compound; space group; functional; distance to the convex hull [meV atom⁻¹]; cohesive energy Ec [eV atom⁻¹]; crystallographic density Dx [g cm⁻³]
monoclinic C₁₄H₁₈O₈; P2₁, #4; r2SCAN+rVV10; 204; 4.77; 1.46